Task: estimate the r2SCAN+rVV10 result for MoS$_{2}$ (2H, freestanding monolayer, 2% biaxial compression) with Cl in place of one S atom (remark: not checked against measurements).
Answer: neutral formation energy from Cl$_{2}$ gas and α-S 1.06 eV

Q: What does r2SCAN+rVV10 give for WS$_{2}$ (2H, freestanding monolayer, 2% biaxial compression) with N in place of one S atom (remark: not checked against measurements)?
A: The neutral formation energy from N$_{2}$ gas and α-S is 1.54 eV.

Task: estimate the r2SCAN+rVV10 result for (Hf_WV_Se) pair in suspended monolayer 2H-WSe$_{2}$ (remark: a lower bound, as the guest's own compounds aren't counted; not checked against measurements).
Answer: W-rich formation energy for charge state q = 0, with hafnium supplied from its hcp metal 0.94 eV and Se-rich formation energy for charge state q = 0, with hafnium supplied from its hcp metal 0.13 eV